First-principles data

InP in F-43m, no. 216 (under [111] uniaxial compressive stress) was studied in r²SCAN, where its shortest In-P distance (among the unstrained crystal's neighbours, at the highest stress) equals 2.48 Å and its longest In-P distance (among the unstrained crystal's neighbours, at the highest stress) equals 2.58 Å.